Simulation summary

Q: What does hybrid DFT (HSE06) give for the (101) surface of Ag9Cu in P4/m (10.1 Å film) (remark: doubtful: it includes the strain energy of another functional's geometry)?
A: The γ_surf is 0.96 J m⁻².